Calculated properties

Q: What does r2SCAN+rVV10 on rescaled r2SCAN geometries give for vacancy-trapped boron in gold in Fm-3m (remark: not checked against measurements)?
A: The log₁₀ cv for 50% B trapping at 100 °C (cv in vacancies per host atom) is -3.1, the log₁₀ cv for 50% B trapping at 400 °C (cv in vacancies per host atom) is -2.0 and the log₁₀ cv for 50% B trapping at 800 °C (cv in vacancies per host atom) is -1.6.